Calculated properties

Formula  Space group  Case  Theory  Defect's donor level, below the conduction-band bottom [eV]  Defect's acceptor level, above the valence-band top [eV]  Defect's deepest level, from the nearer band edge [eV]
ZrO2  Pca21  Y on Zr's site  r²SCAN, against HSE06's band edges  4.82  0.73  0.73